Crystal; Symmetry; Method; Remark; Result
RbTlO2; R-3m, #166; HSE06; -; calculated least direct gap 2.17 eV
CH4; I-43m, #217; r2SCAN+D4; -; formation energy -0.26 eV per atom
Er2Cu(SO4)2(TeO3)2; P-1, #2; r2SCAN+U; 4f moments left out; "largest atomic moment 0.72 μB; magnetisation 0.00 T; lead of parallel spins over the best other order -2 meV per magnetic atom"
Mg6TiO8; Fm-3m, #225; HSE06; -; net magnetic moment 0.00 μB per atom